GaAl4P2As3 (Imm2), (100) surface, 7.9 Å film
functional: PBEsol
electron affinity: 4.34 eV

In₃BAs₂Sb₂ (Cm), (010) face, film 6.3 angstroms in thickness
functional: HSE06
electron affinity: 4.50 eV

KRhSe₂ (potassium rhodium selenide) (P-3m1), (11-20) face, film 9.6 angstroms in thickness
functional: r2SCAN
electron affinity: 3.39 eV

InSbSnS (R3m), (11-20) surface, 9.5 Å film
functional: HISS+SOC
electron affinity: 3.82 eV

CsOsNO₃ (Pnma), (010) face, film 10.9 angstroms in thickness
functional: HISS+SOC
electron affinity: 3.69 eV

Fr₄RbBr₅ (francium rubidium bromide) (Immm), (010) face, film 3.6 angstroms in thickness
functional: PBEsol
electron affinity: 1.54 eV

K2CdGeSe4 (I-42m), (100) surface, 7.9 Å film
functional: r2SCAN
electron affinity: 3.44 eV

ordered PbSe₀.₅Te₀.₅ (Pmn2₁), (100) face, film 11.4 angstroms in thickness
functional: r2SCAN
electron affinity: 3.96 eV

CaAl₂Te₄ (calcium aluminum telluride) (I422), (100) face, film 16.0 angstroms in thickness
functional: mTASK
electron affinity: 2.80 eV

lithia (P4₂/mnm), (001) face, film 10.7 angstroms in thickness
functional: EV93
electron affinity: 1.56 eV

LuYO₄ (lutetium yttrium oxide) (Cm), (010) face, film 9.1 angstroms in thickness
functional: PBEsol
electron affinity: 1.46 eV

RbAu₂PSe₄ (I222), (010) face, film 16.0 angstroms in thickness
functional: HISS
electron affinity: 3.25 eV